DFT results

According to r²SCAN+rVV10, a P atom (bonded to 3 H, and to Cu of the surface) of intact adsorbed PH3 on uncovered (100) face of copper (at a coverage of 0.99/nm²) has a phosphorus–hydrogen bond length of 1.41 Å, a d(P–Cu_surf) of 2.22 Å and a height above the topmost non-hydrogen atom of the adsorbate-free surface of 2.3 Å.